Calculated properties

- substrate-free ZrO2 film with a thickness of 6 cation layers, cut parallel to the (010) plane of the polar Pca21 crystal, polar along c, each face carrying 3 H2O per 27 Å² surface cell: r2SCAN+rVV10 (remark: not checked against measurements) surface stress along the 5.08 Å cell edge (tensile positive) -1.08 N/m, tension-positive surface stress at right angles to the cell's 5.08 Å side -0.70 N/m, magnitude of the shear component of the surface stress along the 5.08 Å axis 0.30 N/m